Relaxed structures from a DFT study of CH3O adsorbed on Ru(0001) precovered with 2.0 CH2CHCHCH2 per nm²

They can include metastable forms and reference structures, such as a clean host or a free molecule. Learned potentials proposed many of the starting structures, and made any amorphous part.

A slab (C9H15ORu64), relaxed in rev-vdW-DF2 with the first 32 atoms held:
89
Lattice="10.8425 0 0 -5.4212 9.3898 0 0 0 22.5" pbc="T T F"
Ru 0 1.565 6
Ru 2.711 1.565 6
Ru 5.421 1.565 6
Ru 8.132 1.565 6
Ru -1.355 3.912 6
Ru 1.355 3.912 6
Ru 4.066 3.912 6
Ru 6.777 3.912 6
Ru -2.711 6.26 6
Ru 0 6.26 6
Ru 2.711 6.26 6
Ru 5.421 6.26 6
Ru -4.066 8.607 6
Ru -1.355 8.607 6
Ru 1.355 8.607 6
Ru 4.066 8.607 6
Ru 1.355 0.783 8.138
Ru 4.066 0.783 8.138
Ru 6.777 0.783 8.138
Ru 9.487 0.783 8.138
Ru 0 3.13 8.138
Ru 2.711 3.13 8.138
Ru 5.421 3.13 8.138
Ru 8.132 3.13 8.138
Ru -1.355 5.477 8.138
Ru 1.355 5.477 8.138
Ru 4.066 5.477 8.138
Ru 6.777 5.477 8.138
Ru -2.711 7.825 8.138
Ru 0 7.825 8.138
Ru 2.711 7.825 8.138
Ru 5.421 7.825 8.138
Ru 0.017 1.569 10.249
Ru -1.357 8.617 10.232
Ru 2.717 1.578 10.302
Ru 5.438 1.551 10.291
Ru 8.129 1.561 10.292
Ru -1.349 3.906 10.28
Ru 1.374 3.916 10.263
Ru 4.076 3.903 10.264
Ru 6.798 3.91 10.265
Ru -2.702 6.258 10.271
Ru 0.008 6.254 10.277
Ru 2.726 6.257 10.267
Ru 5.434 6.255 10.285
Ru -4.048 8.598 10.267
Ru 1.368 8.593 10.257
Ru 4.066 8.594 10.252
Ru 1.337 0.763 12.321
Ru 4.07 0.769 12.333
Ru 9.547 0.793 12.312
Ru 5.461 3.138 12.322
Ru 8.181 3.146 12.33
Ru -0.019 3.169 12.308
Ru -1.355 5.447 12.322
Ru 1.341 5.468 12.326
Ru -2.682 7.803 12.322
Ru 2.713 7.83 12.329
Ru 5.441 7.871 12.321
Ru 6.825 0.813 12.437
Ru 2.706 3.111 12.393
Ru 4.09 5.488 12.374
Ru 6.812 5.468 12.35
Ru -0.003 7.812 12.395
O 0.006 -0.001 13.898
C 5.288 4.705 14.191
C -0.998 8.677 14.216
H 4.278 0.396 14.365
H 5.376 3.612 14.42
C 1.512 9.029 14.406
C 2.778 4.548 14.465
C 4 5.315 14.496
C 0.333 8.162 14.478
C 6.911 1.063 14.593
C 2.682 3.117 14.559
H 6.177 5.232 14.592
H 2.475 8.511 14.597
H 1.853 5.121 14.663
H -1.839 8.126 14.666
H 7.837 1.546 14.921
H 1.721 2.734 14.918
H 6.008 1.501 15.028
H 3.543 2.584 14.974
H 3.975 6.299 14.973
H 0.43 7.224 15.033
C 0.044 0.003 15.317
H 0.051 1.043 15.687
H -4.471 8.872 15.668
H 4.575 8.877 15.719

A slab (C9H15ORu64), relaxed in rev-vdW-DF2 with the first 32 atoms held:
89
Lattice="10.8425 0 0 -5.4212 9.3898 0 0 0 22.5" pbc="T T F"
Ru 0 1.565 6
Ru 2.711 1.565 6
Ru 5.421 1.565 6
Ru 8.132 1.565 6
Ru -1.355 3.912 6
Ru 1.355 3.912 6
Ru 4.066 3.912 6
Ru 6.777 3.912 6
Ru -2.711 6.26 6
Ru 0 6.26 6
Ru 2.711 6.26 6
Ru 5.421 6.26 6
Ru -4.066 8.607 6
Ru -1.355 8.607 6
Ru 1.355 8.607 6
Ru 4.066 8.607 6
Ru 1.355 0.783 8.138
Ru 4.066 0.783 8.138
Ru 6.777 0.783 8.138
Ru 9.487 0.783 8.138
Ru 0 3.13 8.138
Ru 2.711 3.13 8.138
Ru 5.421 3.13 8.138
Ru 8.132 3.13 8.138
Ru -1.355 5.477 8.138
Ru 1.355 5.477 8.138
Ru 4.066 5.477 8.138
Ru 6.777 5.477 8.138
Ru -2.711 7.825 8.138
Ru 0 7.825 8.138
Ru 2.711 7.825 8.138
Ru 5.421 7.825 8.138
Ru 5.426 6.263 10.241
Ru 1.365 8.615 10.246
Ru -0.003 1.549 10.26
Ru 2.719 1.559 10.277
Ru 5.429 1.556 10.256
Ru 8.151 1.564 10.277
Ru -1.35 3.909 10.262
Ru 1.364 3.908 10.281
Ru 4.057 3.905 10.284
Ru 6.788 3.909 10.286
Ru 0.005 6.246 10.263
Ru -2.703 6.253 10.27
Ru 2.712 6.252 10.275
Ru -4.069 8.607 10.287
Ru -1.352 8.605 10.261
Ru 4.079 8.607 10.29
Ru 9.473 0.749 12.343
Ru 1.365 0.777 12.346
Ru 6.78 0.799 12.319
Ru 2.723 3.138 12.345
Ru 5.405 3.116 12.304
Ru -1.388 5.496 12.307
Ru 1.38 5.503 12.343
Ru 4.087 5.467 12.345
Ru -2.712 7.82 12.309
Ru 2.701 7.818 12.333
Ru 4.068 0.789 12.385
Ru 8.118 3.139 12.387
Ru 0.018 3.152 12.387
Ru 6.781 5.496 12.352
Ru -0.019 7.789 12.37
Ru 5.419 7.814 12.356
O 5.416 6.238 13.861
C 1.178 2.335 14.179
C 1.334 7.161 14.171
H 6.465 0.478 14.341
C -1.344 2.384 14.339
C 0.049 9.333 14.306
H 1.175 1.225 14.391
H 9.503 1.26 14.401
H 2.296 7.727 14.374
C 4.297 0.746 14.549
C -0.067 3.028 14.504
C 0.117 7.909 14.494
H 2.092 2.792 14.606
C 8.234 3.039 14.565
H 1.41 6.162 14.64
H 4.472 1.758 14.931
H 3.454 0.233 15.029
H 7.427 2.429 14.98
H -0.029 3.976 15.049
H 8.281 4.047 14.996
H -0.685 7.417 15.053
C 5.436 6.186 15.285
H 5.454 5.133 15.61
H 4.533 6.681 15.681
H 6.334 6.707 15.654

A slab (C9H15ORu64), relaxed in rev-vdW-DF2 with the first 32 atoms held:
89
Lattice="10.8425 0 0 -5.4212 9.3898 0 0 0 22.5" pbc="T T F"
Ru 0 1.565 6
Ru 2.711 1.565 6
Ru 5.421 1.565 6
Ru 8.132 1.565 6
Ru -1.355 3.912 6
Ru 1.355 3.912 6
Ru 4.066 3.912 6
Ru 6.777 3.912 6
Ru -2.711 6.26 6
Ru 0 6.26 6
Ru 2.711 6.26 6
Ru 5.421 6.26 6
Ru -4.066 8.607 6
Ru -1.355 8.607 6
Ru 1.355 8.607 6
Ru 4.066 8.607 6
Ru 1.355 0.783 8.138
Ru 4.066 0.783 8.138
Ru 6.777 0.783 8.138
Ru 9.487 0.783 8.138
Ru 0 3.13 8.138
Ru 2.711 3.13 8.138
Ru 5.421 3.13 8.138
Ru 8.132 3.13 8.138
Ru -1.355 5.477 8.138
Ru 1.355 5.477 8.138
Ru 4.066 5.477 8.138
Ru 6.777 5.477 8.138
Ru -2.711 7.825 8.138
Ru 0 7.825 8.138
Ru 2.711 7.825 8.138
Ru 5.421 7.825 8.138
Ru -1.345 3.897 10.25
Ru 0.002 1.548 10.29
Ru 2.722 1.561 10.276
Ru 5.42 1.562 10.265
Ru 8.135 1.559 10.269
Ru 1.353 3.911 10.272
Ru 4.076 3.915 10.262
Ru 6.78 3.905 10.268
Ru 2.71 6.246 10.286
Ru -2.709 6.261 10.268
Ru 0.003 6.255 10.266
Ru 5.435 6.258 10.281
Ru -4.051 8.606 10.269
Ru -1.357 8.598 10.265
Ru 1.363 8.594 10.252
Ru 4.064 8.605 10.279
Ru 1.381 0.806 12.319
Ru 4.068 0.795 12.341
Ru 0.041 3.096 12.337
Ru 2.744 3.118 12.314
Ru 5.389 3.159 12.318
Ru 8.11 3.152 12.331
Ru 4.094 5.476 12.324
Ru 6.753 5.456 12.342
Ru -0.003 7.843 12.321
Ru 2.744 7.791 12.338
Ru 5.421 7.802 12.309
Ru 6.757 0.807 12.375
Ru 9.504 0.785 12.382
Ru -1.365 5.478 12.355
Ru 1.383 5.467 12.387
Ru -2.737 7.853 12.407
C 0.122 9.344 14.142
C -2.493 4.662 14.163
H 0.014 3.502 14.345
C 0.037 4.634 14.295
H 0.106 8.228 14.342
C 2.641 9.383 14.311
H 8.308 3.552 14.371
O -2.667 7.892 14.403
H 2.647 8.254 14.36
C 6.787 0.628 14.497
C -1.224 5.308 14.47
H 4.622 0.39 14.576
C 9.329 0.639 14.553
C 1.317 5.239 14.561
H 7.464 5.16 14.602
H 1.574 0.183 14.795
H 2.116 4.574 14.899
H 10.122 0.006 14.952
H 9.279 1.622 15.038
H -1.257 6.274 14.983
H 6.184 7.979 14.998
H 6.743 1.568 15.056
H 1.305 6.208 15.073
C -3.684 8.511 15.122
H -3.428 8.522 16.201

A slab (C9H15ORu64), relaxed in rev-vdW-DF2 with the first 32 atoms held:
89
Lattice="10.8425 0 0 -5.4212 9.3898 0 0 0 22.5" pbc="T T F"
Ru 0 1.565 6
Ru 2.711 1.565 6
Ru 5.421 1.565 6
Ru 8.132 1.565 6
Ru -1.355 3.912 6
Ru 1.355 3.912 6
Ru 4.066 3.912 6
Ru 6.777 3.912 6
Ru -2.711 6.26 6
Ru 0 6.26 6
Ru 2.711 6.26 6
Ru 5.421 6.26 6
Ru -4.066 8.607 6
Ru -1.355 8.607 6
Ru 1.355 8.607 6
Ru 4.066 8.607 6
Ru 1.355 0.783 8.138
Ru 4.066 0.783 8.138
Ru 6.777 0.783 8.138
Ru 9.487 0.783 8.138
Ru 0 3.13 8.138
Ru 2.711 3.13 8.138
Ru 5.421 3.13 8.138
Ru 8.132 3.13 8.138
Ru -1.355 5.477 8.138
Ru 1.355 5.477 8.138
Ru 4.066 5.477 8.138
Ru 6.777 5.477 8.138
Ru -2.711 7.825 8.138
Ru 0 7.825 8.138
Ru 2.711 7.825 8.138
Ru 5.421 7.825 8.138
Ru 6.787 3.898 10.246
Ru -1.364 8.618 10.225
Ru 0.012 1.567 10.256
Ru 2.719 1.576 10.29
Ru 5.436 1.551 10.298
Ru 8.132 1.561 10.305
Ru -1.35 3.907 10.275
Ru 1.374 3.909 10.27
Ru 4.083 3.909 10.273
Ru -2.7 6.262 10.259
Ru 0.008 6.257 10.278
Ru 2.731 6.251 10.281
Ru 5.429 6.252 10.281
Ru -4.048 8.596 10.257
Ru 1.367 8.594 10.258
Ru 4.063 8.601 10.265
Ru 1.336 0.786 12.333
Ru 4.063 0.799 12.344
Ru 9.544 0.787 12.322
Ru 2.7 3.121 12.325
Ru 5.401 3.106 12.326
Ru 8.176 3.147 12.342
Ru 0.039 3.165 12.317
Ru -1.331 5.442 12.338
Ru 1.345 5.443 12.316
Ru -2.678 7.839 12.319
Ru 2.711 7.814 12.335
Ru 5.437 7.874 12.313
Ru 6.818 0.803 12.434
Ru 4.053 5.482 12.393
Ru 6.811 5.499 12.375
Ru -0.002 7.819 12.376
O 0.002 0.003 13.899
C 7.968 4.702 14.201
C -1.087 8.648 14.187
C 5.436 4.74 14.336
H 4.205 0.36 14.39
H 5.443 3.62 14.396
H 7.977 3.604 14.433
C 1.425 8.915 14.413
C 6.712 5.393 14.489
C 0.226 8.085 14.469
C 6.875 0.946 14.602
H -1.973 5.167 14.641
C 4.168 5.382 14.571
H -1.953 8.103 14.609
H 2.372 8.362 14.596
H 5.987 1.418 15.034
H 7.82 1.371 14.952
H 3.359 4.752 14.951
H 4.208 6.379 15.027
H 6.738 6.354 15.014
H 0.297 7.128 14.995
C 0.025 0.052 15.317
H 0.059 1.103 15.65
H -4.502 8.916 15.695
H 4.543 8.956 15.726

A slab (C9H15ORu64), relaxed in rev-vdW-DF2 with the first 32 atoms held:
89
Lattice="10.8425 0 0 -5.4212 9.3898 0 0 0 22.5" pbc="T T F"
Ru 0 1.565 6
Ru 2.711 1.565 6
Ru 5.421 1.565 6
Ru 8.132 1.565 6
Ru -1.355 3.912 6
Ru 1.355 3.912 6
Ru 4.066 3.912 6
Ru 6.777 3.912 6
Ru -2.711 6.26 6
Ru 0 6.26 6
Ru 2.711 6.26 6
Ru 5.421 6.26 6
Ru -4.066 8.607 6
Ru -1.355 8.607 6
Ru 1.355 8.607 6
Ru 4.066 8.607 6
Ru 1.355 0.783 8.138
Ru 4.066 0.783 8.138
Ru 6.777 0.783 8.138
Ru 9.487 0.783 8.138
Ru 0 3.13 8.138
Ru 2.711 3.13 8.138
Ru 5.421 3.13 8.138
Ru 8.132 3.13 8.138
Ru -1.355 5.477 8.138
Ru 1.355 5.477 8.138
Ru 4.066 5.477 8.138
Ru 6.777 5.477 8.138
Ru -2.711 7.825 8.138
Ru 0 7.825 8.138
Ru 2.711 7.825 8.138
Ru 5.421 7.825 8.138
Ru 2.728 1.552 10.237
Ru -2.715 6.271 10.226
Ru 0.024 1.573 10.275
Ru 5.428 1.571 10.298
Ru 8.144 1.575 10.255
Ru -1.339 3.911 10.27
Ru 1.369 3.915 10.274
Ru 4.066 3.915 10.254
Ru 6.782 3.91 10.267
Ru 0.015 6.247 10.261
Ru 2.717 6.259 10.301
Ru 5.429 6.253 10.274
Ru -4.063 8.618 10.275
Ru -1.336 8.593 10.287
Ru 1.358 8.601 10.274
Ru 4.083 8.598 10.254
Ru 1.357 0.778 12.323
Ru 4.047 0.777 12.324
Ru 6.823 0.788 12.316
Ru 9.477 0.781 12.325
Ru -0.004 3.121 12.311
Ru 8.166 3.143 12.302
Ru 1.378 5.48 12.335
Ru 4.099 5.503 12.332
Ru 6.799 5.498 12.32
Ru -2.724 7.821 12.334
Ru 5.447 7.816 12.31
Ru 2.768 7.863 12.341
Ru 2.704 3.132 12.415
Ru 5.477 3.167 12.44
Ru -1.354 5.464 12.392
Ru 0.024 7.847 12.424
O 2.872 9.383 13.925
C 2.942 1.821 14.21
C -2.438 6.275 14.192
H 3.811 1.113 14.338
H -2.604 7.377 14.372
C 3.234 3.209 14.504
C 4.606 3.718 14.484
C -1.109 5.766 14.487
C 0.048 6.655 14.453
C 5.787 2.914 14.588
H -3.291 5.717 14.618
C -0.035 8.077 14.581
H 2.036 1.388 14.662
H 4.698 4.787 14.73
H 1.019 6.175 14.67
H 5.694 1.874 14.915
H 0.854 8.607 14.919
H 6.696 3.404 14.95
H -1.006 4.818 15.023
H -0.971 8.492 14.966
H 2.497 3.793 15.064
C 8.729 0.016 15.282
H 4.31 8.953 15.358
H 8.774 1.061 15.634
H 2.606 8.836 15.915
